With r2SCAN meta-GGA, we obtain for an O atom (bonded to 1 In and 2 Ga; to 1 In, 2 Ga and 1 Zn without the defect; 3.65 Å from the defect) at an O vacancy (charge +2; the missing O was bonded to 1 In and 3 Zn; nearest metals Zn at 2.2 Å, In at 2.2 Å, Zn at 2.4 Å, Zn at 2.5 Å and Zn at 3.3 Å) in InGaZnO4 in the amorphous state (remark: not checked against measurements; a learned potential made the glass; without the cell's charged background, about 0.2 eV higher per unit of positive charge; with the core hole its sign may differ) an O 1s BE shift (initial state only) vs. mean O BE of the defect-free film of 0.32 eV and an initial-state O 1s core-level binding energy shift relative to the same atom in the defect-free structure of 0.01 eV.